| crystal | case | method | remark | transition level above valence band of amorphous Al2O3 (+2/+1) [eV] | transition level below conduction band of amorphous Al2O3 (+2/+1) [eV] | transition level above valence band of amorphous SiO2 (+2/+1) [eV] | transition level below conduction band of amorphous SiO2 (+2/+1) [eV] |
|---|---|---|---|---|---|---|---|
| an O vacancy near the interface of amorphous Al2O3 on amorphous SiO2 | 3.0 Å into the amorphous SiO2 from interface 2, at a site bonded to 2 Si | HSE06 hybrid DFT | one site in one model; a metastable level; not converged with the cell's size; this method missed its lab check | 2.37 | 3.06 | 2.86 | 4.61 |